Simulation summary

DFT-HSE06 run on CaMo0.75V0.25O3 (Pnma, no. 62), configurationally random alloy finished: theoretical energy band gap = 1.28 eV
DFT-HSE06 run on Cu3VPO8 (P-1, no. 2), configurationally random alloy finished: theoretical energy band gap = 3.39 eV
DFT-HSE06 run on AgRh0.267Ga0.733O2 (R-3m, no. 166), configurationally random alloy finished: theoretical energy band gap = 2.00 eV
DFT-HSE06 run on Mg2Ge0.943C0.057 (Fm-3m, no. 225), configurationally random alloy finished: theoretical energy band gap = 0.52 eV
DFT-HSE06 run on BAs0.071N0.929 (P6_3/mmc, no. 194), configurationally random alloy (remark: The cell didn't keep the structure that is given, since its atoms moved up to 2.0 Å from their sites and it was strained by 18%, so its values are those of a distorted form) finished: theoretical energy band gap = 4.09 eV
DFT-HSE06 run on Zr2.625Rh0.375N4 (Pnma), random alloy finished: theoretical energy band gap = 1.01 eV
r²SCAN+U run on Ca2MnSbO6 (P21/m) finished: theoretical energy band gap = 0.98 eV
DFT-HSE06 run on Mo0.25Al0.75N (P6_3mc, no. 186), configurationally random alloy finished: theoretical energy band gap = 1.09 eV